First-principles data

DFT-HSE06 gives Fe₂Ti₃W(PO₄)₆ (space group P1, No. 1) a theoretical band gap of 1.05 eV.
DFT-r2SCAN predicts that Ta₄CoNi (space group P4/mcc, No. 124) has a formation energy of -0.22 eV per atom.
DFT-r2SCAN predicts that MgZr₄InN₂ (space group P6̄m2, No. 187) has an interband ε2 (3 eV) of 12 and an interband ε2 (5 eV) of 8.5.
r²SCAN+U predicts that PbCrO(BO₃) (space group Pnma, No. 62) has an elastic constant (C11) of 83.7 GPa, an elastic constant (C12) of 46.7 GPa, an elastic constant (C13) of 84.2 GPa, an elastic constant (C22) of 225 GPa, an elastic constant (C23) of 82.6 GPa and an elastic constant (C33) of 141 GPa.
DFT-r2SCAN gives Ca₂PdRuO₆ (space group C2/m, No. 12) a states at the Fermi level of 0.11 per eV per atom.
DFT-r2SCAN predicts that Cs₃Ag₂HP₄O₁₄ (space group P1̄, No. 2) has a field gradient Vzz (Ag) of 3.13 ×10²¹ V/m², a field gradient's asymmetry (Ag) of 0.65, a field gradient Vzz (H) of 0.47 ×10²¹ V/m², a field gradient's asymmetry (H) of 0.31, a quadrupole coupling size (H) of 0.033 MHz and a highest NQR line (H) of 0.027 MHz.
DFT-r2SCAN gives AgZn₇Al₁₂ (space group R3̄, No. 148) a theoretical band gap of 0.00 eV.
DFT-r2SCAN predicts that Cu₅As (space group Cmmm, No. 65) has a mean Bader charge (Cu) of 0.09 e and a mean Bader charge (As) of -0.44 e.
DFT-r2SCAN predicts that Sc₁₁Ru₄Sn₉ (space group Cmmm, No. 65) has a states at Fermi level with spin-orbit coupling of 0.43 per eV per atom.
r²SCAN+rVV10 gives C₁₅H₈Cl₄N₂O (space group P1̄, No. 2) an electron mass (at 6° from a) of 6.9 m_e and an electron mass (at 13° from b) of 22 m_e.
DFT-r2SCAN gives Ba₂MgIn₃Ge₄ (space group P4̄m2, No. 115) a quadrupole coupling size (Mg) of 0.505 MHz and a highest NQR line (Mg) of 0.151 MHz.
r²SCAN+rVV10 predicts that Cs₄RbBr₅ (space group Immm, No. 71) has a shear modulus of 5.8 GPa, a Young's modulus of 15.4 GPa, a Poisson ratio of 0.32, a density of 3.69 g/cm³, a hydrostatic bulk modulus of 14.0 GPa and a universal anisotropy index of 5.8.
r²SCAN+rVV10 gives Na₂TlGdI₆ (space group C2, No. 5) a nearest neighbours (Gd–I) of 3.05 Å, a nearest neighbours (Na–I) of 3.15 Å and a nearest neighbours (Tl–I) of 3.40 Å.
DFT-r2SCAN predicts that NiSbAs (space group Pmn2₁, No. 31) has a states at Fermi level with spin-orbit coupling of 0.43 per eV per atom.
DFT-HSE06 predicts that Sn₃As₂S₆ (space group P3̄, No. 147) has a theoretical band gap of 0.79 eV.
r²SCAN+rVV10 gives In₂TeS₅ (space group P1, No. 1) an elastic constant (C24) of 2.0 GPa, an elastic constant (C25) of -4.9 GPa, an elastic constant (C26) of -9.7 GPa, an elastic constant (C34) of -9.4 GPa, an elastic constant (C35) of -5.6 GPa and an elastic constant (C36) of -0.1 GPa.
r²SCAN+rVV10 shifted to the HSE06 gap predicts that K4MgCl6 (space group R-3c) has a refractive index at long wavelengths of 1.60, an electronic permittivity of 2.56, a refractive index at 589 nm of 1.62, a birefringence at long wavelengths of 0.006, a birefringence at 589 nm of 0.006 and a Abbe number of 52.
DFT-r2SCAN predicts that Sc₄Ru₂ZnSn (space group R3̄m, No. 166) has a unscreened plasma energy of free electrons of 3.61 eV, a least unscreened plasma energy over polarisations of 3.54 eV, a lowest plasmon of 13.53 eV, a sunlight absorbed by an opaque piece of 46 %, a daylight through a 10 nm film of 28 % and a width of hyperbolic range of 0.00 eV.
r²SCAN+U predicts that Na₃VSiO₄(BO₃) (space group P2₁/m, No. 11) has an energy above hull of 40 meV/atom and a density of 2.99 g/cm³.
DFT-r2SCAN gives Ag5Te4 (space group P-1) an electrons per atom (filled shells, Ag 4d) of 9.9, a band centre from the Fermi level (filled shells, Ag 4d) of -4.50 eV, an electrons per atom (filled shells, Te 5s) of 1.9, a band centre from the Fermi level (filled shells, Te 5s) of -11.45 eV, an electrons per atom (filled shells, Te 5p) of 4.5 and a band centre from the Fermi level (filled shells, Te 5p) of -3.03 eV.
DFT-r2SCAN gives CaNiGa (space group P4/nmm, No. 129) an interband ε2 (3 eV) of 7.0 and an interband ε2 (5 eV) of 4.4.
r²SCAN+rVV10 gives K2PbSnCl6 (space group R3) a mean Bader charge (K) of 0.87 e, a mean Bader charge (Pb) of 1.31 e, a mean Bader charge (Sn) of 1.34 e and a mean Bader charge (Cl) of -0.73 e.
r²SCAN+U gives HgCoV₂O₇ (space group C2, No. 5) an energy above hull of 2 meV/atom, a density of 5.40 g/cm³ and a formation energy with spin-orbit coupling of -1.835 eV/atom.
r²SCAN+U gives Ra₂CrPuO₆ (space group Fm3̄m, No. 225) a theoretical least direct gap of 1.04 eV and a theoretical band gap with spin-orbit coupling of 1.09 eV.
r²SCAN+U predicts that NpMo₂O₆ (space group P4₂/mnm, No. 136) has a site moments (Np) of 1.76 μB and a site moments (Mo) of 1.60 μB.
r²SCAN+rVV10 predicts that Y₆Bi₂TeSe₃ (space group C2/m, No. 12) has a colour CIELAB (L*) of 60, a colour CIELAB (a*) of 4, a colour CIELAB (b*) of -4 and a colour CIELAB (C*) of 6.
DFT-r2SCAN predicts that pentasodium triphosphate (space group C2/c, No. 15) has a mean Bader basin volume (Na) of 8.9 Å³, a mean Bader basin volume (P) of 2.9 Å³ and a mean Bader basin volume (O) of 17.9 Å³.
DFT-r2SCAN predicts that Ca₂PdPt₂ (space group Immm, No. 71) has a field gradient Vzz (Ca) of -2.41 ×10²¹ V/m², a field gradient's asymmetry (Ca) of 0.44, a quadrupole coupling size (Ca) of 2.38 MHz, a highest NQR line (Ca) of 0.499 MHz, a field gradient Vzz (Pd) of 5.96 ×10²¹ V/m² and a field gradient's asymmetry (Pd) of 0.84.
r²SCAN+rVV10 shifted to the HSE06 gap gives TlYMgCl6 (space group P-31c) a refractive index at long wavelengths of 1.76, an electronic permittivity of 3.11, a refractive index at 589 nm of 1.80, a birefringence at long wavelengths of 0.002, a birefringence at 589 nm of 0.001 and a Abbe number of 33.
DFT-r2SCAN gives La₂RhN₃ (space group Immm, No. 71) a field gradient Vzz (La) of 3.16 ×10²¹ V/m², a field gradient's asymmetry (La) of 0.37, a quadrupole coupling size (La) of 15.7 MHz, a highest NQR line (La) of 3.33 MHz, a field gradient Vzz (Rh) of -1.16 ×10²¹ V/m² and a field gradient's asymmetry (Rh) of 0.60.
DFT-r2SCAN predicts that Sc3RhB7 (space group Cmcm) has a nearest neighbours (B–B) of 1.76 Å, a nearest neighbours (Rh–B) of 2.24 Å and a nearest neighbours (Sc–B) of 2.46 Å.
DFT-r2SCAN predicts that Ba₂CaPd₄In₃ (space group P4̄m2, No. 115) has a permittivity at 633 nm (ε1) of -8.0 and a permittivity at 633 nm (ε2) of 11.